{"formula": "Zn_Se defect in a free-standing 2H-WSe2 monolayer", "xc": "rev-vdW-DF2", "charge state with the lowest formation energy at midgap E_F [e]": 0.00}
{"formula": "H-adatom-decorated Zr_Mo in isolated 1L 2H-MoSe2", "xc": "HSE06", "charge state with the lowest formation energy at midgap E_F [e]": -1, "highest accessible stable charge state q [e]": 0.00, "minimum stable charge state [e]": -1}
{"formula": "adjacent Nb-on-W and F-on-S substitution pair in suspended monolayer 2H-WS2", "xc": "dielectric-dependent range-separated hybrid r²SCAN", "remark": "a charge is only barely stable", "charge state with the lowest formation energy at midgap E_F [e]": 0.00, "highest accessible stable charge state q [e]": 1, "minimum stable charge state [e]": -1}
{"formula": "single Ga atom adsorbed on a suspended 2H-MoS2 monolayer", "xc": "r²SCAN+rVV10", "charge state with the lowest formation energy at midgap E_F [e]": 1}
{"formula": "monolayer 1T-SnS2 (free-standing) containing NO_S", "xc": "HSE06", "remark": "a further charge may be stable", "charge state with the lowest formation energy at midgap E_F [e]": 0.00, "highest accessible stable charge state q [e]": 1, "minimum stable charge state [e]": -1}
{"formula": "Al adatom on the S side of free-standing monolayer Janus 2H-WSSe", "xc": "dielectric-dependent range-separated hybrid r²SCAN", "remark": "a charge is only barely stable", "charge state with the lowest formation energy at midgap E_F [e]": 1, "highest accessible stable charge state q [e]": 1, "minimum stable charge state [e]": -1}